Task: estimate the DFT-HSE06 result for a Si vacancy close to the SiO2/strained Si0.75Ge0.25(110) interface (in-plane lattice constant of Si) (6.7 Å from interface 1 on the Si0.75Ge0.25 side, at a site with 2 Ge and 2 Si nearest neighbours) (remark: one site in one model).
Answer: net magnetic moment (spin only) in charge state -2 0.00 Bohr magnetons and shortest Si-Ge distance across the vacancy in charge state -2 2.87 Å

Q: What does DFT-HSE06 give for a Si vacancy with added H near the interface of nitrided SiO2 on 4H-SiC(11-20) (2.2 Å into the 4H-SiC from interface 1) (remark: one site in one model)?
A: The net magnetic moment (spin only) in charge state -1 is 2 Bohr magnetons, the shortest bond distance from the H atom, to a neighbouring N, charge state -1 is 1.018 Å, the IAO charge of the H atom, charge state -1 is 0.31 e and the Hirshfeld spin population of the most spin-polarized atom, C, charge state -1 is 0.52 Bohr magnetons.